DFT results

triclinic Zn3In2O6 (P1, #1) by HSE06 -> theoretical minimum direct energy gap 2.43 eV, theoretical E_g (with SOC) 2.41 eV [measured: Zn3In2O6 (lamellar, wurtzite-type ZnO slabs interspersed with InO3 lamella, R-3m): band gap = 2.6 eV]
chalcopyrite AgAlS2, nonmagnetic calculation by r2SCAN+rVV10 -> density ρ 3.94 g/cm³, cohesive energy per atom 4.17 eV per atom [measured: AgAlS2 (chalcopyrite, I-42d): density = 3.94 g/cm³]